Calculations on the (010) surface of Ti2CoCu (P21/m) (4.5 Å film) with LDA yield a surface formation energy of 2.5 J m-2.